First-principles data

At the MACE-MPA-0 (machine-learned potential) level, the (100) surface of palladium nickel germanide (PdNiGe₂) (Pmn2₁, orthorhombic) (d_slab = 5.3 Å) shows a surface energy of 1.1 J/m2.

At the GGA-PBEsol level, yttrium scandium indium nitride (YSc₂InN₄) (C2/m, monoclinic) shows a shortest distance between two atoms of 2.235 Å.

At the PET-OMAD-S+D3(BJ) (machine-learned potential) level, Bi₂InSbTe₆ (Pm, monoclinic) shows a bulk modulus of 46 GPa.

At the GGA-PBEsol level, B27 TiSi (001) (d_slab = 9.9 Å) shows a density of states within about 0.2 eV of the Fermi level of 0.840 states/eV per atom.